DFT results

Compound; Symmetry; Theory; Bulk modulus [GPa]; experiment
LaPtSiGe; #38; PET-MAD-S 1.6 (machine-learned potential); 93; -
In3GaAl4Sb7As; #6; MACE-MPA-0 (machine-learned potential); 46; -
HfZrSi4C6; #8; r²SCAN; 192; -
Fe5Co4Si3; #44; PBEsol; 241; -
TaNbSn2S4Se4; #2; rVV10; 37; -
Pu4Se3S; #221; MACE-MPA-0 (machine-learned potential); 66; -
Fe4Pt5Pd; #123; PET-OMat-S (machine-learned potential); 186; -
In6P2As3Sb; #10; PBEsol; 71; -
Ba4Sr2N3H3; #12; PET-OMAD-S (machine-learned potential); 33; -
Au5Cu3Ni; #42; EAM (force field); 142; -
Hf3ZrIr4Sb4; #111; r²SCAN; 154; -
Cs2Li2CdHgSe4; #21; PET-OMAD-S (machine-learned potential); 23; -
CaSiO3; #63; PBEsol; 202; CaSiO3 (cubic perovskite, Pm-3m): bulk modulus = 236 GPa (300 K, isothermal, third-order Birch-Murnaghan fit, P-V equation of state)
Fe4PdNi5; #47; SevenNet-l3i5 (machine-learned potential); 217; -
MgSc2Pd3; P4/mmm; MACE-MPA-0 (machine-learned potential); 93; -
Cd2HgS2Te; #44; Stillinger-Weber (force field); 55; -